TaNbMo4 (space group Cmmm) / r²SCAN / ε″ (interband, 3 eV) 23 / ε″ (interband, 5 eV) 20
NdNi4Si (space group Cmmm) / r²SCAN / ε″ (interband, 0.5 eV) 93 / ε″ (interband, 0.75 eV) 63 / ε″ (interband, 1 eV) 46 / ε″ (interband, 1.25 eV) 36 / ε″ (interband, 1.5 eV) 27 / ε″ (interband, 2 eV) 17
intermetallic PdPt₆Zn₅ (space group Immm) / r²SCAN / ε″ (interband, 3 eV) 12 / ε″ (interband, 5 eV) 6.6
intermetallic YRhIn (space group Pnma) / r²SCAN / ε″ (interband, 0.5 eV) 56 / ε″ (interband, 0.75 eV) 45 / ε″ (interband, 1 eV) 36 / ε″ (interband, 1.25 eV) 27 / ε″ (interband, 1.5 eV) 23 / ε″ (interband, 2 eV) 17
intermetallic La₃In₄Al₂ (space group C2/m) / r²SCAN / ε″ (interband, 3 eV) 15 / ε″ (interband, 5 eV) 8.4
intermetallic Mg₆Pd₇Al₁₆ (space group Fm-3m) / r²SCAN / ε″ (interband, 0.5 eV) 89 / ε″ (interband, 0.75 eV) 45 / ε″ (interband, 1 eV) 45 / ε″ (interband, 1.25 eV) 47 / ε″ (interband, 1.5 eV) 43 / ε″ (interband, 2 eV) 22
strontium palladium zinc arsenide Sr₂Pd₆ZnAs (space group C2/m) / r²SCAN / ε″ (interband, 3 eV) 12 / ε″ (interband, 5 eV) 4.0
intermetallic ScHfIrPd (space group F-43m) / r²SCAN / ε″ (interband, 3 eV) 6.7 / ε″ (interband, 5 eV) 14
intermetallic ScNbZn₄ (space group F-43m) / r²SCAN / ε″ (interband, 0.5 eV) 49 / ε″ (interband, 0.75 eV) 41 / ε″ (interband, 1 eV) 28 / ε″ (interband, 1.25 eV) 22 / ε″ (interband, 1.5 eV) 28 / ε″ (interband, 2 eV) 20
intermetallic Zr₅RhZn₄ (space group P4/mmm) / r²SCAN / ε″ (interband, 3 eV) 12 / ε″ (interband, 5 eV) 7.6
cerium zinc germanide Ce₂Zn₆Ge₃ (space group P-62m) / r²SCAN / ε″ (interband, 0.5 eV) 24 / ε″ (interband, 0.75 eV) 24 / ε″ (interband, 1 eV) 23 / ε″ (interband, 1.25 eV) 26 / ε″ (interband, 1.5 eV) 28 / ε″ (interband, 2 eV) 32
dysprosium copper germanide DyCuGe (space group P6₃mc) / r²SCAN / ε″ (interband, 3 eV) 8.5 / ε″ (interband, 5 eV) 10
intermetallic La₂Cu₂Zn₃ (space group C2/m) / r²SCAN / ε″ (interband, 0.5 eV) 82 / ε″ (interband, 0.75 eV) 62 / ε″ (interband, 1 eV) 55 / ε″ (interband, 1.25 eV) 40 / ε″ (interband, 1.5 eV) 29 / ε″ (interband, 2 eV) 21
Ni4Ge3Te (space group Pmm2) / r²SCAN / ε″ (interband, 3 eV) 11 / ε″ (interband, 5 eV) 8.6
intermetallic Mg₄Ag₅ (space group P6₃/mcm) / r²SCAN / ε″ (interband, 3 eV) 5.3 / ε″ (interband, 5 eV) 2.4
manganese iridium oxide MnIrO₄ (space group I4₁md) / r2SCAN+U / ε″ (interband, 3 eV) 6.4 / ε″ (interband, 5 eV) 5.3